[HSE06 on r²SCAN+rVV10 geometries] ZnO (wurtzite), Na content 16.7% and Y content 16.7% of cation sites, stress-free, one quasi-random Zn32Na8Y8O48 cell, uniform polarization reversal through the layered hexagonal structure (remark: not checked against measurements): polarization switching barrier = 51.7 meV per formula unit
[HSE06 on r²SCAN+rVV10 geometries] polar Pca2₁ phase of HfO2 with 6.25 cat.% Gd and compensating vacancies on 1.56% of O sites, (001) film at -3% biaxial strain, one quasi-random Hf30Gd2O63 cell, uniform polarization reversal with the polar and spacer layers swapping roles (remark: not checked against measurements): polarization switching barrier = 65.8 meV per formula unit
[PBEsol] wurtzite ZnO with Cd on 25% of the cation sites, (0001) film at -1% biaxial strain, one quasi-random Zn36Cd12O48 cell, uniform polarization reversal through the layered hexagonal structure (remark: not checked against measurements): polarization switching barrier = 269.9 meV per formula unit, end-point energy difference of the switching path (final minus initial) at fixed dopant arrangement = 0.7 meV per formula unit, spontaneous polarisation along c, taken as half the switched charge = 84.1 μC/cm²
[r2SCAN] Hf0.5Zr0.5O2:(Sc,W) in the polar Pca2₁ phase, on 12.5% and 6.25% of cation sites respectively, stress-free, one quasi-random Hf13Zr13Sc4W2O64 cell, uniform polarization reversal through the tetragonal structure (remark: not checked against measurements; the tetragonal structure is distorted): polarization switching barrier = 36.9 meV per formula unit, end-point energy difference of the switching path (final minus initial) at fixed dopant arrangement = 2.8 meV per formula unit, spontaneous polarisation along c, taken as half the switched charge = 48.1 μC/cm²
[LDA] polar orthorhombic (Pca21) ZrO2 with uncompensated vacancies on 1.56% of the O sites, (001) film at -2% biaxial strain, Zr32O63 cell, lowest unconstrained path found for polarization reversal in 32 formula units (remark: not checked against measurements; the path passes a structure below both polar states; a path that begins at a vacancy wasn't tried): polarization switching barrier = 28.9 meV per formula unit
[r²SCAN+rVV10] polar orthorhombic (Pca21) ZrO2 with Ti on 12.5% of the cation sites, (001) film at -2% biaxial strain, one quasi-random Zr28Ti4O64 cell, lowest unconstrained path found for polarization reversal in 32 formula units (remark: not checked against measurements; the path passes a structure below both polar states): polarization switching barrier = 20.7 meV per formula unit
[r²SCAN+rVV10] polar Pca2₁ phase of Hf0.5Zr0.5O2 with 12.5 cat.% Y and compensating vacancies on 3.12% of O sites, (001) film at 0% biaxial strain, one quasi-random Hf14Zr14Y4O62 cell, uniform polarization reversal with oxygen crossing the cation planes, through Pbcm (remark: not checked against measurements): polarization switching barrier = 169.2 meV per formula unit, end-point energy difference of the switching path (final minus initial) at fixed dopant arrangement = 22.6 meV per formula unit, spontaneous polarisation along c, taken as half the switched charge = 70.4 μC/cm²
[HSE06 on r²SCAN+rVV10 geometries] wurtzite GaN with Be on 16.7% of the cation sites and Hf on 16.7% of the cation sites, stress-free, one quasi-random Ga32Be8Hf8N48 cell, lowest unconstrained path found for polarization reversal in 48 formula units (remark: not checked against measurements): polarization switching barrier = 63.3 meV per formula unit